First-principles data

Calculations on Ta6FeAlGa (space group P-6) with PBEsol yield a formation enthalpy of -0.19 eV/atom.
Calculations on MnGaB (space group Cmmm) with HSE06 (remark: doubtful: it includes the strain energy of another functional's geometry) yield a formation enthalpy of 0.23 eV/atom.
With PBEsol, we obtain for Pt6Cu2Zn (space group Fmmm) a formation enthalpy of -0.20 eV/atom.
With PET-MAD-S 1.6 (machine-learned potential), we obtain for WTa5Nb (space group Cm) a formation enthalpy of -0.02 eV/atom.
Calculations on ZrHf2SeS5 (space group Cm) with rev-vdW-DF2 yield a formation enthalpy of -1.66 eV/atom.
Calculations on SnPt4Se10 (space group P-3m1) with HSE06+D3(BJ) yield a formation enthalpy of -0.46 eV/atom.
Calculations on Au4Cu (space group I4/m) with HSE06 (remark: doubtful: it includes the strain energy of another functional's geometry) yield a formation enthalpy of -0.02 eV/atom.
Calculations on Zr5C4N (space group Immm) with PET-OMat-S (machine-learned potential) yield a formation enthalpy of -1.13 eV/atom.
Calculations on LaSe2 (space group Immm) with N12 yield a formation enthalpy of -1.64 eV/atom.
Calculations on NaAg4Cl5 (space group I4/mmm) with PET-MAD-S 1.6+D3(BJ) (machine-learned potential) yield a formation enthalpy of -0.96 eV/atom.
Calculations on SrMnF6 (space group R-3m) with PBEsol yield a formation enthalpy of -3.01 eV/atom.
With r2SCAN+SOC, we obtain for a two-dimensional crystal of Nb4GeSe8 (space group C2/m) (1 layer thick) (remark: doubtful: it includes the strain energy of another functional's geometry) a formation enthalpy of -0.87 eV/atom.
With r2SCAN, we obtain for HfSnS4 (space group Imma) a formation enthalpy of -1.10 eV/atom.
Calculations on Hf2CoN2 (space group I4/mmm) with rMS-RPBEl (remark: doubtful: it includes the strain energy of another functional's geometry) yield a formation enthalpy of -1.33 eV/atom.
Calculations on Eu2MgZnAl6 (space group C222) with r2SCAN yield a formation enthalpy of -0.32 eV/atom.
Calculations on La3ScAl4O12 (space group Im-3m) with r2SCAN yield a formation enthalpy of -3.55 eV/atom.
With HSE06, we obtain for AgRh5Co6Al4 (space group Cm) (remark: doubtful: it includes the strain energy of another functional's geometry) a formation enthalpy of -0.55 eV/atom.
With r2SCAN, we obtain for BaSrIrGa (space group R3m) a formation enthalpy of -0.48 eV/atom.
Calculations on Pd2CuAl3 (space group P4/mmm) with PBEsol yield a formation enthalpy of -0.67 eV/atom.
Calculations on Ag2CuSbSe4 (space group I-42m) with r2SCAN+SOC (remark: doubtful: it includes the strain energy of another functional's geometry) yield a formation enthalpy of -0.16 eV/atom.
With vdW-DF, we obtain for Co6Pd (space group P-3m1) a formation enthalpy of 0.05 eV/atom.
With HSE06, we obtain for LaY3S6 (space group P21/m) a formation enthalpy of -2.38 eV/atom.
With SevenNet-l3i5 (machine-learned potential), we obtain for Y2NiZn (space group Fm-3m) a formation enthalpy of -0.35 eV/atom.
With HSE06, we obtain for CoPd2 (space group C2/m) (remark: doubtful: it includes the strain energy of another functional's geometry) a formation enthalpy of -0.27 eV/atom.
Calculations on HfTa2AlC4 (space group P1) with MACE-MPA-0 (machine-learned potential) yield a formation enthalpy of -0.47 eV/atom.
Calculations on a two-dimensional crystal of Pt2S3Se (space group Cm) (1 layer thick) with optB88-vdW (remark: doubtful: it includes the strain energy of another functional's geometry) yield a formation enthalpy of -0.37 eV/atom.
With SevenNet-0 (machine-learned potential), we obtain for MgZrPtAg (space group F-43m) a formation enthalpy of -0.59 eV/atom.
Calculations on In4Pb3GeTe4 (space group Pm) with r2SCAN+D3(BJ) yield a formation enthalpy of -0.19 eV/atom.
With r2SCAN, we obtain for CaMgCu (space group P21/c) a formation enthalpy of -0.11 eV/atom.
With LAK, we obtain for Fr3KCl4 (space group Cmmm) a formation enthalpy of -2.20 eV/atom.
With r2SCAN+D3(BJ), we obtain for BiSbSe3 (space group Cm) a formation enthalpy of -0.35 eV/atom.
With PBEsol, we obtain for PdNiSn (space group P21/m) a formation enthalpy of -0.38 eV/atom.